{"compound": "hydrogen-covered silicon (001) 2×1 surface", "system": "reaction Si3H8(g) + H* → SiH3* + Si2H6(g) (exchange with a surface group; the molecule's Si atom gives one of its own H atoms to the leaving group, and takes the surface's) at a surface Si atom, cell cross-section 2.36 nm² parallel to the surface", "method": "transition-state theory on HSE06-D3(BJ)//r2SCAN+rVV10", "remark": "not checked against measurements", "log10(k/s⁻¹) from the adsorbed state at 800 °C": 4.2, "log10(k/s⁻¹) from the adsorbed state at 1000 °C": 5.5}